DFT results

When In2GaAlO6 (P-6m2) is calculated with HSE06@PBE, the theoretical band gap is 3.20 eV. We ran DFT (PBE) on tetragonal Sc<sub>4</sub>InN<sub>5</sub> (I4/m, #87) (-1.6% equibiaxial strain in (100)) and found that its theoretical band gap is 0.96 eV. When y-Y<sub>2</sub>Si<sub>2</sub>O<sub>7</sub> ([100] axis strained uniaxially by -1%) is calculated with DFT (PBEsol), the theoretical band gap is 5.23 eV. We ran GW (G0W0 from PBEsol) on cubic perovskite BaZrO<sub>3</sub> (+3% equibiaxial strain in (001)) and found that its theoretical band gap is 4.40 eV. In experiments on unstrained BaZrO3 (cubic perovskite, Pm-3m), the band gap is 5.33 eV.